Simulation summary

SrCu2S2 (space group I41/amd) by r2SCAN → copper 3d occupation number per atom 9.7, copper 3d band centre (filled states only, valence band top at zero) -1.44 eV, sulfur 3p occupation number per atom 5.2, sulfur 3p band centre (filled states only, valence band top at zero) -3.02 eV
CuSe4S2Br2 (space group P-1) by r2SCAN+rVV10 → average QTAIM atomic volume of Cu 12.8 Å^3, average QTAIM atomic volume of Se 24.4 Å^3, average QTAIM atomic volume of S 25.5 Å^3, average QTAIM atomic volume of Br 32.3 Å^3